DFT results

* InSbGeTe₄, nickel-for-indium substitution in a sheet, 1 out of 4: DFT-r2SCAN largest spin moment on one atom 0.753 μB